Calculated properties

* monoclinic PbHg$_{3}$Te$_{4}$ [Cm]: MACE-MPA-0 (machine-learned potential) shear modulus (Hill average) 6.88 GPa, Young's modulus (Hill average) 17.96 GPa, Poisson's ratio (Hill average) 0.305, longitudinal speed of sound in a polycrystal 1.852 km/s, transverse speed of sound in a polycrystal 0.982 km/s, elastic Debye temperature 96.86 K